Computed values

Compound  System  Theory  Remark  Solute segregation energy from a bulk interstitial position in NiAl (negative for binding) [eV]
interstitial O solute at the [1-10] Σ9 (221) symmetric tilt grain boundary in CsCl-type NiAl  minimum-energy interstitial configuration, one solute per 0.74 nm²  r2SCAN meta-GGA  not checked against measurements  -2.00